## Ru thermal ALD on Ru(0001) with RuF₅ as the precursor and N₂H₄ as the co-reactant, doses: 10 Pa for 2 s then 100 Pa for 10 s, with 5 s purges
a mean-field microkinetic model on RPBE//rev-vdW-DF2 (worse than guessing on published processes) results
remark: this model missed its lab check; no growth of Ru; that may be false, as this functional puts deposition too far uphill
net number of Ru atoms deposited per unit area per cycle at 100 °C: 0.00 atoms/nm²
net number of Ru atoms deposited per unit area per cycle at 200 °C: 0.00 atoms/nm²
net number of Ru atoms deposited per unit area per cycle at 300 °C: -0.0064 atoms/nm²
net number of Ru atoms deposited per unit area per cycle at 400 °C: 0.063 atoms/nm²